{"formula": "ordered Cs0.5K0.5CdSb", "sg": "P-3m1", "case": "(11-20)-oriented surface, 7.2-Å-thick slab", "xc": "r2SCAN", "mean nearest-neighbour distance [Å]": 3.028, "height difference between the highest and lowest nuclei in the film [Å]": 5.450, "minimum atomic pair distance r_min [Å]": 2.674}
{"formula": "ZrNbGa", "sg": "P4/nmm", "case": "(100)-oriented surface, 3.8-Å-thick slab", "xc": "r2SCAN", "mean nearest-neighbour distance [Å]": 2.689, "height difference between the highest and lowest nuclei in the film [Å]": 2.152, "minimum atomic pair distance r_min [Å]": 2.653}
{"formula": "Zr2Pd3PtSi4", "sg": "C222", "xc": "GAM", "remark": "doubtful: it includes the strain energy of another functional's geometry", "E_mix (ref. ZrPt2Si2 and ZrPd2Si2, both I4/mmm) [meV/atom]": -8.089}
{"formula": "CaNb2O6", "sg": "C2/m", "case": "(010)-oriented surface, 5.7-Å-thick slab", "xc": "r2SCAN+D3(BJ)-ATM", "E_vac − E_CBM [eV]": 3.0}